First-principles data

GeBi$_{2}$Te$_{4}$ (space group R$\bar{3}$m), substitutional niobium impurity at the bismuth site (NbBi), 1 in every 8 substituted by BEEF-vdW -> substitution energy 0.7 eV
AuRh$_{2}$La$_{5}$ (space group Fmmm), substitutional ruthenium impurity at the rhodium site (RuRh), 1 in every 8 substituted by SevenNet-0 (machine-learned potential) -> substitution energy 0.9 eV
Sn$_{4}$Pd$_{3}$IrCa$_{2}$ (space group P$\bar{4}$m2), substitutional lead impurity at the tin site (PbSn) (site 1 of 3), 1 in every 16 substituted by PBEsol -> substitution energy 0.7 eV
Cu2WO4 (space group P-1), Ca substituting for Cu (site 1 of 5), 1 in 8 by vdW-DF (remark: doubtful: it includes the strain energy of another functional's geometry) -> substitution energy -4.2 eV
RhYH$_{6}$ (space group R$\bar{3}$m), substitutional strontium impurity at the yttrium site (SrY), 1 in every 8 substituted by PBEsol -> substitution energy 1.6 eV
tetragonal SrTiO3 (space group I4/mcm), N substituting for O (6-fold site), 1 in 24 by vdW-DF-cx (remark: doubtful: it includes the strain energy of another functional's geometry) -> substitution energy 5.0 eV
GaAuSe$_{2}$ (space group P4$_{2}$/m), substitutional phosphorus impurity at the selenium site (PSe), 1 in every 16 substituted by PBEsol (remark: doubtful: it relaxed to a cell whose proportions differ from the given one's by over 8%) -> substitution energy 1.7 eV
tetragonal perovskite NbKO$_{3}$, substitutional ruthenium impurity at the niobium site (RuNb), 1 in every 8 substituted by optB88-vdW (remark: doubtful: it includes the strain energy of another functional's geometry) -> substitution energy 7.1 eV
ZrOTe (space group P4/nmm), substitutional selenium impurity at the tellurium site (SeTe), 1 in every 8 substituted by LDA (remark: doubtful: it includes the strain energy of another functional's geometry) -> substitution energy -0.7 eV
Cd2SSe (space group P-1), Br substituting for S (site 1 of 2), 1 in 9 by PBEsol (remark: doubtful) -> substitution energy -0.7 eV
NbCoAl5 (space group P4/mmm), Fe substituting for Co, 1 in 4 by optB88-vdW (remark: doubtful: it includes the strain energy of another functional's geometry) -> substitution energy 0.3 eV
GaPSe4 (space group P-42c), Te substituting for Se, 1 in 32 by r2SCAN+D3(BJ) -> substitution energy 0.5 eV
cubic ZrC, substitutional cerium impurity at the zirconium site (CeZr), 1 in every 16 substituted by r²SCAN -> substitution energy 2.4 eV
CrMgO$_{4}$ (space group C2/m), substitutional phosphorus impurity at the oxygen site (PO) (site 3 of 5), 1 in every 32 substituted by r²SCAN -> substitution energy 4.0 eV
Co$_{2}$Ti$_{2}$Y (space group I4/mmm), substitutional nickel impurity at the cobalt site (NiCo), 1 in every 10 substituted by rMS-RPBEl (remark: doubtful: it includes the strain energy of another functional's geometry) -> substitution energy -0.2 eV
Pb4SSe2Te (space group P2/m), Sb substituting for Te, 1 in 4 by r2SCAN+rVV10 (remark: doubtful) -> substitution energy 1.4 eV
Co$_{4}$MnGe$_{6}$ (space group I$\bar{4}$2m), substitutional tin impurity at the germanium site (SnGe) (4-fold site), 1 in every 18 substituted by LDA (remark: doubtful: it includes the strain energy of another functional's geometry) -> substitution energy 0.8 eV
thortveitite (Sc2Si2O7) (space group C2/m), Se substituting for Sc, 1 in 8 by r²SCAN (remark: doubtful: it includes the strain energy of another functional's geometry) -> substitution energy 10.8 eV
TaInMn$_{2}$O$_{6}$ (space group R3), substitutional nitrogen impurity at the oxygen site (NO) (site 1 of 2), 1 in every 24 substituted by r2SCAN+rVV10 (remark: doubtful: it includes the strain energy of another functional's geometry) -> substitution energy 3.4 eV
Pd3Se2 (space group Cmcm), Cl substituting for Se (8-fold site), 1 in 12 by r2SCAN+SOC (remark: doubtful: it includes the strain energy of another functional's geometry) -> substitution energy 0.2 eV
AuSnSb2 (space group I-42d), In substituting for Sn, 1 in 8 by PBEsol -> substitution energy 0.1 eV
AlAu$_{2}$Zr (space group Fm$\bar{3}$m), substitutional titanium impurity at the zirconium site (TiZr), 1 in every 8 substituted by r2SCAN+rVV10 -> substitution energy 0.4 eV
TeI$_{4}$ (space group P$\bar{1}$), substitutional chlorine impurity at the iodine site (ClI) (1-fold site), 1 in every 24 substituted by rVV10 -> substitution energy -0.2 eV
MoCuO$_{4}$-III, substitutional aluminum impurity at the copper site (AlCu), 1 in every 4 substituted by r2SCAN+D3(BJ)-ATM (remark: not the ground state; doubtful: it includes the strain energy of another functional's geometry) -> substitution energy -6.0 eV